DFT results

Crystal  Symmetry  System  Method  Remark  Result
a-InGaZnO4 at a low density of 5.53 g/cm³  -  O atom (bonded to 2 In and 1 Ga; 2.76 Å from the defect) at an O vacancy holding two H (charge 0; as two H on metals; the missing O was bonded to 3 In and 1 Ga; nearest metals Ga at 1.9 Å, In at 2.3 Å, In at 2.4 Å, In at 2.8 Å and Zn at 3.3 Å)  HSE06 on r2SCAN geometries  such values missed their lab check; a learned potential made the glass; includes a lasting rearrangement of the glass; the sign means little, as η is near 1  C_Q (e²qQ/h) of ¹⁷O 4.64 MHz
AsH3 adsorbed at the a-HfO2 surface with an F density of 6.7 per nm²  -  molecular adsorption, coverage 0.84 nm⁻²  ωB97M-V//r2SCAN+rVV10  not checked against measurements; one small patch, and a learned potential made the glass; the surface is metastable, as it has a lower form; a bond of the surface opens  energy of adsorption, negative when adsorption is favorable -0.69 eV
N diffusion toward the bulk at the Si/Ti-terminated (131) face of TiSi2 in the C54 phase  -  axes a < b < c, the most weakly bound atom of an adsorbed layer of 9.5 N atoms/nm² (7 per cell), with the others left on the surface, from its most stable site on the surface to that up to 2.15 Å deep  BEEF-vdW + harmonic transition-state theory on rescaled rev-vdW-DF2 geometries and vibrations  not checked against measurements; the layer reconstructs the surface, and other reconstructions may be lower; a lower route may have been missed  decadic logarithm of the 200 °C rate coefficient in s⁻¹ -6.4; decadic logarithm of the 300 °C rate coefficient in s⁻¹ -3.0; decadic logarithm of the 400 °C rate coefficient in s⁻¹ -0.6
quartz (silica)  P3_221  Ag-for-Si substitution (AgSi), total magnetic moment 0 μB for q = -1 and 1 μB for q = -2  DD-r2SCAN  a lower electronic state was found; such values missed their lab check  vertical emission energy for recombination of a conduction band electron with the defect in charge state -1 2.82 eV; vertical optical ionization energy, electron to the conduction band, initial charge state -2 6.09 eV; vertical emission energy for radiative hole capture at charge state -2 4.49 eV; E_opt (vertical), hole photoionization to the valence band from charge -1 7.76 eV
reaction IrCp(CO)2* → Ir(CO)2* + (Cp)* on Ir(211) precovered with 7.7 CO per nm²  -  surface cell area 1.82 nm²  r2SCAN+rVV10//rev-vdW-DF2  the same calculation in rev-vdW-DF2 missed its lab check on clean surfaces' barriers; an adsorbate's ring lies on the surface, and has nearly left its metal; an adsorbed state may be short-lived; the saddle has no imaginary mode on a rigid slab  transition-state energy relative to the adsorbed reactant 0.04 eV
polar orthorhombic HfO2 (space group Pca2_1) with 3.12% of the cations replaced by Sc and 3.12% by V  -  relaxed lattice parameters and positions (zero stress), one Hf30ScVO64 SQS, no configurational averaging  HSE  not checked against measurements  calculated bandgap (counting any defect levels) 3.36 eV
wurtzite gallium nitride  P6_3mc  P–Ca complex (PN–CaGa), net spin moment: 1 μB for charge +2, 0 μB for charge +1, metastable defect configuration for charge +2  r²SCAN  it has rearranged away from the named sites; one charge is never the lowest (negative U); one charge would lose its carrier to a band; from an extrapolated curve; such barriers missed their lab check, and real ones can be far lower  electron capture barrier E_b (classical, CCD, initial charge state q = +2) 1.14 eV; Marcus barrier for conduction-band electron capture by the +2 charge state 2.44 eV; E_b (Marcus), hole capture, q = +1 0.37 eV
wurtzite aluminum nitride  -  Ti–Be complex (TiAl–BeAl), Cs-symmetric defect, net charge +1  HSE06 at r2SCAN's lattice  -  ⟨d(Be–N)⟩ over 2 N neighbors of the defect Be 1.699 Å
diffusion of the interstitial C along the coincidence interface of NiAl(110) with O-terminated α-quartz SiO2(0001)  -  15:8 supercell match, relative rotation 30°, with the strain (2.9% and 0.8%) applied to SiO2  GGA-PBEsol  the same calculation in r2SCAN missed its lab check; an idealized interface; some host atoms leave their sites in the lowest form  diffusion barrier along [001] 1.33 eV; diffusion barrier along [1-10] 1.33 eV; lowest activation energy for migration along the boundary minus that in the bulk 0.91 eV; migration barrier in the easiest direction minus the bulk's, plus the segregation energy -1.19 eV
reaction TaCp2(NH)* → TaCp2N* + H* on N-terminated ε-TaN(10-11)  -  -  rev-vdW-DF2  this method missed its lab check  transition-state energy relative to the adsorbed reactant 1.44 eV
amorphous Ga-Zn-O with Ga:Zn = 5:1  -  Ga atom (bonded to 4 O at 1.82 to 1.96 Å), quenched structure 4, no defects  r²SCAN  such values missed their lab check; a learned potential made the glass  ⁷¹Ga QCC (C_Q) 25.5 MHz; asymmetry parameter of the nuclear quadrupole interaction 0.85
hydroxylated cubic bixbyite Y2O3(111) (3.1 bridging OH/nm²)  -  surface Y atom (bonded to 5 O; 1.6 Å below the adsorbate-free surface's top heavy atom; one of 2 alike) beside the adsorbed product of the step O-H* + AlMe3 → O-AlMe2* + CH4, areal coverage of 0.52 per square nanometer  r2SCAN+rVV10  the product may have lower forms  min. Y-O bond distance 2.21 Å; largest bond length d(Y–O) 2.24 Å
Zn2SnO4 (P4122):Ta_Sn 25%, 3.1×10²¹ cm⁻³  -  neutral dopants arranged periodically, fixed undoped r2SCAN cell, without spin-orbit interaction  HSE06 on r2SCAN geometries  not checked against measurements; the Fermi level is uncertain  Fermi level position above the CBM 1.809 eV
NiSi(010) surface step CH3CH(CH3)N(ad) → CH3C(CH3)N(ad) + H(ad) (Ni/Si-terminated, cell edges b < a < c)  -  -  optB88-vdW//rev-vdW-DF2  the same calculation in rev-vdW-DF2 missed its lab check  transition-state energy relative to the adsorbed reactant 1.03 eV
amorphous In-Ga-Zn oxide (In:Ga:Zn = 2:3:1)  -  Ga atom (bonded to 4 O; 3.51 Å from the defect) at interstitial H (charge -1; as a hydroxyl; nearest metals Zn at 2.3 Å, Zn at 2.4 Å, Ga at 2.5 Å, Ga at 2.6 Å and Zn at 2.7 Å)  r²SCAN  not checked against measurements; a learned potential made the glass; metals trap two of the electrons, and in HSE06 such forms are almost never as stable as charge +1; without the cell's charged background, about 0.2 eV higher per unit of positive charge; with the core hole its sign may differ  initial-state Ga 1s core-level shift (CLS) from the mean Ga binding energy in the defect-free film -0.17 eV; defect-induced initial-state shift in the Ga 1s binding energy of the same atom -0.02 eV
clean Cu(110) surface after addition of 11.2 S/nm²  -  recoil ejection of S from the surface, primary knock-on atom S in the topmost position, 4 S–Cu bonds to the slab, directed along the normal toward vacuum, 0.72 nm² cell, 0 K  r²SCAN  this method missed its lab check on differences between elements' cohesive energies  rigid dissociation energy for loss of neutral S (no atoms relaxed) 5.50 eV
regular Si-Si bond with added H and F near the interface of SiO2 on Si0.75Ge0.25(001) strained to Si  -  1.6 Å from interface 1 on the Si0.75Ge0.25 side  HISS  one site in one model; its depth differs with its charge; not checked against measurements  passivation reaction energy (negative if exothermic) exchanging atoms with H2 molecules and F2 molecules at a Fermi level at mid-gap of Si0.75Ge0.25 -4.03 eV; passivation reaction energy (negative if exothermic) from HF (Fermi level at mid-gap of Si0.75Ge0.25) -0.99 eV
cubic Sc2O3  Ia-3  F on O's site next to F on O's site, in its lowest form at each charge  r²SCAN  the supercell may bias an open shell's anisotropy; not checked against measurements  lowest of the three principal elastic dipole components, charge -1, Fermi level pinned to the VBM (positive = lattice dilation) 6.4 eV; intermediate principal component of the defect elastic dipole in charge state -1, Fermi energy at the valence-band maximum, positive for a defect that expands the host 7.2 eV; P_1 in the -1 charge state for E_F = E_v (elastic dipole principal values ordered P_1 ≥ P_2 ≥ P_3, positive for dilatation of the crystal) 11.8 eV
Si(100)-(2×1) surface with every surface dimer terminated by one Cl per atom  -  etch step (*Si)2(*SiCl)CCl + Cl(g) → (*Si)(*SiCl)CCl2 + *Si• (Cl• breaking the C-Si back bond, from the C side; C in place of the reacting Si atom), 1.18 nm² surface cell  r2SCAN+rVV10  not checked against measurements; without the halogen atom's spin-orbit coupling  pre-reaction adsorption energy, negative for a bound state -0.36 eV
triclinic ordered GeSe0.25S0.75  P-1  Sb-for-Se substitution (SbSe), atomically ordered alloy  HSE  not checked against measurements  luminescence band width at 300 K for capture of an electron by the defect with charge 0 0.28 eV
the reaction AlCpI2* → AlCpI* + I* on Al/Co-terminated CoAl(110)  -  -  rev-vdW-DF2  close to its periodic image, so may depend on the cell's size  transition-state Al–I bond length for the bond being broken 4.34 Å; magnitude of the imaginary frequency at the transition state in the rigid-slab approximation 20 cm^-1; Bader charge on the adsorbate in the transition state (net) -0.74 e; ΔZPE‡ (forward) -0.01 eV
Cr at the (20-21)[1-210] symmetric tilt grain boundary in hcp Ru  -  substituting for Ru 1.2 Å from the boundary plane, one solute atom per 0.72 nm²  r²SCAN  this method missed its lab check  solute segregation energy, referenced to a substitutional site in bulk Ru (negative values favour segregation) -0.05 eV
[Sc(SO4)2(H2O)4]- in aqueous media  -  pentagonal bipyramidal, singlet, ligand bound by 3 sulfuryl O; ligand, in any protonation state: sulfate  ωB97M-V/SMD//B3LYP-D4 with no outer waters  -  IAO net charge q(Sc) 1.36 e; mean IAO group charge of a coordinated SO4 unit -1.46 e; IAO group charge averaged over the water ligands 0.14 e; highest IAO charge on any H atom 0.443 e
ordered Hf0.5Zr0.5O2  Pc  La–F complex (LaHf–FO), atomically ordered alloy, global-minimum geometry for each charge state q  r²SCAN  not checked against measurements  minimum principal component of the elastic dipole tensor for q = 0 (positive = expansive) 15.6 eV; intermediate principal elastic dipole component, charge 0 (sign convention: positive = expansive) 19.5 eV; maximum eigenvalue of the elastic dipole tensor P_ij for q = 0 (positive = expansive) 21.0 eV